Computed values

Calculations on an In atom (bonded to 5 O; to 6 O without the defect; 2.38 Å from the defect) at an O vacancy (charge +2; the missing O was bonded to 2 In, 1 Ga and 1 Zn; nearest metals Ga at 1.7 Å, Zn at 2.1 Å, In at 2.4 Å, In at 2.5 Å and In at 3.5 Å) in amorphous In-Ga-Zn oxide (In:Ga:Zn = 2:3:1) with LAK on r²SCAN geometries (remark: such values missed their lab check, which had only other elements; a learned potential made the glass; includes a lasting rearrangement of the glass) yield a quadrupole coupling C_Q of ¹¹⁵In of -302 MHz.
With PW6B95-D3(BJ)//ωB97X-D3(BJ), we obtain for an intermediate of the gas-phase oxidative addition Ru(C2H5)Cp(CO) + H2 → RuH2(C2H5)Cp(CO) (on the singlet surface, new bonds made with the old ones still present) (remark: not checked against measurements) an enthalpy at 298 K relative to the separated reactants of -27.1 kJ/mol.
Calculations on the reaction MoOCl4 → MoCl4* + O* on bare Co(0001) surface (0.84 nm² of surface per supercell) with optB88-vdW//r²SCAN+rVV10 (remark: not checked against measurements; other bonds change too; the path was followed in a higher electronic state) yield a reaction energy (from the separated reactants to the adsorbed products, with the surface annealed) of -3.29 eV.
With PBEsol ΔSCF on r²SCAN+rVV10 geometries, we obtain for an O atom (in CO; bonded to C) of reacted Mo(CO)6 (split into C5MoO5 (on Al and Ru) and CO (on Al and Ru)) on bare RuAl(110) surface (surface concentration Γ = 1.00 nm⁻²) (remark: its lab check passed, but had no case like this; other products may be lower) a core-level O 1s binding energy (from the Fermi level, calibrated to one measured line) of 530.86 eV.
With r²SCAN ΔSCF on r²SCAN+rVV10 geometries, we obtain for an O atom (bonded to 2 Si of the surface) of reacted N2O (split into N2 (with no bond to the surface) and O (on Si)) on Si(100)-(2×1), with one Cl on each dimer atom (coverage 0.85 per nm²) (remark: other products may be lower) a core-level O 1s binding energy (from the vacuum level of the adsorbate-free surface, calibrated to one measured line) of 537.07 eV.
With PBE0-D3(BJ), we obtain for the gas-phase reaction AsCl2(NEtMe) → AsCl2 + NEtMe a As-N distance to the leaving ligand in the reactant of 1.804 Å, a total Wiberg-Mayer bond order to the leaving ligand of 1.00, a relaxed force constant of the bond that breaks of 324 N/m, a Bader charge on the leaving ligand in the reactant of -0.40 e and an electronic dissociation energy to unrelaxed fragments of 265 kJ/mol.
Calculations on the gas-phase reaction Hf(NMe2)3(OMe) → Hf(NMe2)3 + OMe with ωB97M-V//PBE0-D3(BJ) (remark: not checked against measurements) yield a bond dissociation enthalpy at 298 K of 503.1 kJ/mol, a Gibbs energy of reaction at 298 K and 1 bar of 456 kJ/mol, a Gibbs energy of reaction at 500 K and 1 bar of 421 kJ/mol and a Gibbs energy of reaction at 700 K and 1 bar of 386 kJ/mol.
With r²SCAN-D4/SMD//B3LYP-D4, we obtain for aqueous In-N scission with OH⁻ as the etching species (In(OH)2(H2O)-NH2 cluster for InN) (extra explicit H2O: 3, etchant: 1 mol/L, reaction type: hydrolysis) (remark: this method missed its lab check; the metal has fewer neighbors than in many solids, so may react far more easily than its film; the metal may hold too few waters; ωB97M-V's barriers on metals are below measured ones) a Gibbs energy barrier at 25 °C (largest rise from the reactants or any minimum reached first) of 31.1 kJ/mol and a log10 of the Eyring rate per bond in s⁻¹ (25 °C, 1 mol/L of etchant) of 7.4.
With PBEsol ΔSCF on r²SCAN geometries, we obtain for a defect pair of C at the O position and C at the O position in monoclinic hafnium oxide in No. 14 (charge 0, on the O site with 4 Hf at 2.14 to 2.25 Å and the O site with 3 Hf at 2.04 to 2.14 Å, atom: C with 1 C at 1.39 Å and 3 Hf at 2.16 to 2.39 Å, part of the defect) (remark: such values missed their lab check) a core-level C 1s binding-energy shift (relative to interstitial C at charge +4) of -8.57 eV.
With DD-PBE0 on HSE06 geometries, we obtain for an oxygen divacancy in A-type lanthanum oxide (charge -3, spin 3/2, on the O site with 4 La at a mean 2.39 Å and the O site with 4 La at a mean 2.39 Å, about C2h symmetry, nucleus: La with 5 O at 2.40 to 2.90 Å, with the most spin, mean of 2 alike) (remark: the ground state is unsure) a net spin on the atom (in its Voronoi cell) of 0.540 electrons.
Calculations on a Ga atom (bonded to 4 O at 1.81 to 1.91 Å) in amorphous InGaZnO4 (defect-free, quenched sample 8) with r2SCAN (remark: such values missed their lab check; a learned potential made the glass) yield a quadrupole coupling C_Q of ⁷¹Ga of -19.3 MHz and a field-gradient asymmetry η of 0.77.
With HSE06 on r²SCAN+rVV10 geometries, we obtain for a free-standing ZrO2 slab (parent phase: polar orthorhombic Pca21, orientation: (100), cation layers: 6) (polar axis: c, adsorbed HCl: 2 per face, cell area: 26 Å²) (remark: this method missed its lab check; sensitive to the arrangement of H; the k-mesh can miss a band edge) an ionisation energy (from the bulk band edge, mean of both faces) of 9.60 eV.